[PBEsol] NaSnNbBiO6 (No. 216): volume = 14.2 Å³ per atom